- initially bare monoclinic HfO2(-111), then modified (O replaced by 2 Cl: 0.8 per nm²), recoil ejection of Cl from the surface, kick along the outward normal to the Cl atom, which has 2 Cl-Hf bonds to the surface and lies 0.20 Å below the highest atom, 1.31 nm² cell at 0 K, one trajectory after a recoil of 6.731 eV: r2SCAN molecular dynamics (remark: the fragment may still share charge with the slab where its flight was stopped) out-of-plane kinetic energy of the chlorine atom at 80.31 fs 2.00 eV
- Cl-Si(111) with one Si-Cl bond on each topmost Si atom, recoil ejection of Cl from the surface, T = 0 K, cell area A = 1.15 nm², E_recoil = 4.977 eV, outward and ⊥ surface, outermost Cl bound to 1 surface Si, single trajectory: r2SCAN molecular dynamics out-of-plane kinetic energy of the chlorine atom at 10.26 fs 3.93 eV, out-of-plane kinetic energy of the chlorine atom at 23.04 fs 2.52 eV, out-of-plane kinetic energy of the chlorine atom at 39.39 fs 1.43 eV, out-of-plane kinetic energy of the chlorine atom at 57.44 fs 0.83 eV, out-of-plane kinetic energy of the chlorine atom at 85.27 fs 0.53 eV
- Cl-covered Si0.5Ge0.5(100)(2×1) (two Cl per dimer, one on each atom), recoil ejection of Cl from the surface, T = 0 K, cell area A = 1.22 nm², E_recoil = 4.012 eV, outward and ⊥ surface, outermost Cl bound to 1 surface Ge, single trajectory: r2SCAN molecular dynamics out-of-plane kinetic energy of the chlorine atom at 13.2 fs 3.00 eV, out-of-plane kinetic energy of the chlorine atom at 25.19 fs 2.03 eV, out-of-plane kinetic energy of the chlorine atom at 43.29 fs 1.14 eV, out-of-plane kinetic energy of the chlorine atom at 66.33 fs 0.68 eV, out-of-plane kinetic energy of the chlorine atom at 94.15 fs 0.45 eV